Simulation summary

* SnSi$_{3}$Ge$_{4}$ (space group P-43m, #215): HSE calculated energy gap 0.8 eV
* γ-iron (001) surface, 7.0 Å slab: GGA-PBE (remark: not the ground state; doubtful) z$_{max}$ − z$_{min}$ of the slab's atomic positions 5.534 Å